* TaNb2C3 (Immm), +1.5% biaxial strain in the (001) plane: DFT (PBE) volume 11.5 Å³/atom
* HgBi2 intermetallic (P6/mmm): DFT (LDA) volume 28.0 Å³/atom
* Ge2SiC (R3m): DFT (PBE) volume 16.3 Å³/atom
* AlB3N4 (Amm2), at a pressure of 2 GPa: GFN1-xTB (tight binding) volume 10.5 Å³/atom
* YScV2Si4S4 (I4mm), +0.8% (001) biaxial strain: DFT (r2SCAN) volume 16.3 Å³/atom
* Hf2Zr2C3N (R-3m), -1.2% (0001) biaxial strain: SevenNet-l3i5 (machine-learned potential) volume 12.5 Å³/atom
* cerium tin oxide Ce3SnO8 (C2/m): DFT (PBEsol) volume 12.7 Å³/atom
* tantalum tungsten molybdenum carbide TaW2MoC4 (Amm2): DFT (PBEsol) volume 10.5 Å³/atom
* Ag2CuIn intermetallic (P3m1): DFT (r2SCAN) volume 17.8 Å³/atom
* ordered In0.4Ga0.6As (C2): SevenNet-l3i5 (machine-learned potential) volume 26.0 Å³/atom
* cobalt nickel silicide CoNi3Si8 (Imma): DFT (r2SCAN) volume 12.8 Å³/atom
* ordered In0.25Ga0.75Se0.75S0.25 (P3m1), at a pressure of 4.5 GPa: DFT (LDA) volume 21.7 Å³/atom
* indium gallium scandium nitride In2GaSc3N6 (Cm): DFT (PBEsol) volume 14.0 Å³/atom
* B2 CoAl (Pm-3m): RPBE volume 11.8 Å³/atom
* indium gallium antimonide In5GaSb6 (C2/m): DFT (PBE) volume 28.3 Å³/atom
* copper bismuth oxide CuBi2O6 (P4_2/mnm): DFT (PBE) volume 13.3 Å³/atom